We ran HSE06@PBE on Ge1 O8 Zr3 in #215 and found that its calculated E_g^dir is 6.165 eV.